Simulation summary

initially bare Si0.5Ge0.5(100), with buckled dimers (p(2×2)), after adsorbing 6.5 HCl per nm² (surface unit cell of 1.23 nm²) was studied in r2SCAN+rVV10 (remark: a rebuilt layer, which a real surface needn't reach; one random arrangement of the alloy), where its mean Bader charge before the modification, lifted surface Si bonded to 3 Cl of the added atoms equals 0.15 e, its mean Bader charge after the modification, lifted surface Si bonded to 3 Cl of the added atoms equals 2.25 e, its Si–Ge bond length before modification, averaged over the intact back bonds of raised surface Si bonded to 3 added Cl equals 2.443 Å and its mean intact Si–Ge back-bond length after modification for a raised surface Si atom bound to 3 added Cl equals 2.365 Å. Within r2SCAN + T-matrix and Boltzmann transport, Cu on Si's site in diamond cubic Si in Fd-3m (charge -1, no free-carrier scattering, 1e20 defects/cm³) (remark: this method missed its lab check on dopants that give free carriers; rough, as its electronic state depends on the k-points; sensitive to a small gap between the defect's levels) is found to have a κ$_L$ (300 K, boundary MFP 20 nm) of 11.8 W/mK, a κ$_L$ (300 K, boundary MFP 100 nm) of 20.2 W/mK and a κ$_L$ (300 K, boundary MFP 1000 nm) of 28.1 W/mK. Within HSE06 on r2SCAN geometries, an O atom (bonded to 3 Ga; 3.21 Å from the defect) at interstitial H (charge -1; as a hydroxyl; nearest metals Ga at 2.3 Å, Ga at 2.4 Å, In at 2.6 Å, Ga at 2.8 Å and Ga at 3.0 Å) in In-Ga-O in the amorphous phase (In:Ga at. ratio 1:5) (remark: such values missed their lab check; a learned potential made the glass; metals trap two of the electrons, and in HSE06 such forms are almost never as stable as charge +1) is found to have a C_Q(¹⁷O) of 4.52 MHz. Within r2SCAN meta-GGA, an O atom (bonded to 3 Ga; 2.85 Å from the defect) at an O vacancy holding two H (charge 0; as two H on metals; the missing O was bonded to 3 Ga; nearest metals Ga at 1.6 Å, Ga at 2.0 Å, Ga at 2.1 Å, Ga at 3.5 Å and Ga at 3.5 Å) in amorphous Ga-Zn oxide (Ga:Zn = 5:1) (remark: such values missed their lab check; a learned potential made the glass) is found to have a C_Q(¹⁷O) of 5.30 MHz and a η$_Q$ of 0.57. the gas-phase dissociative ionization e⁻ + GaMe2(vinyl) → GaMe(vinyl)⁺ + CH3 + 2 e⁻ was studied in CCSD(T)//ωB97X-D3(BJ) (remark: not checked against measurements), where its reaction threshold energy from thermochemistry at 0 K equals 9.32 eV. An inhibitor layer of benzaldehyde (bound by benzaldehyde → C7H5O* + ½ H2) on bare W(110) (1.48 nm² cell) was studied in RPBE//r2SCAN+rVV10 (remark: r2SCAN+rVV10 missed its lab check on layers' densities and losses), where its saturation uptake per unit area, until sites run out or further molecules gain over 2.0 eV less than the first equals 2.0 molecules per nm². The reaction O(surface) + 2 HF(g) → 2 F(surface) + H2O(g) on (111) surface of cubic bixbyite In$_2$O$_3$, initially clean, after substitution of 2 F for each of 1.7 O atoms per nm² (surface unit cell of 1.78 nm²) was studied in HSE06//r2SCAN+rVV10 (remark: not checked against measurements), where its cumulative average reaction energy up to this coverage, starting from zero equals -1.97 eV and its average reaction energy from 0.6 per nm² to this coverage equals -1.93 eV. Within LAK on r2SCAN geometries, an O atom (bonded to 2 In, 1 Ga and 1 Zn; to 2 In and 1 Ga without the defect; 2.44 Å from the defect) at an O vacancy holding one H (charge -1; as H on metal; the missing O was bonded to 1 In and 2 Ga; nearest metals In at 1.6 Å, Ga at 1.7 Å, Ga at 2.0 Å, Zn at 3.4 Å and In at 3.8 Å) in amorphous In-Ga-Zn oxide (In:Ga:Zn = 1:2:1) (remark: such values missed their lab check; a learned potential made the glass; metals trap two of the electrons, and in HSE06 such forms are almost never as stable as charge +1) is found to have a C_Q(¹⁷O) of 4.08 MHz.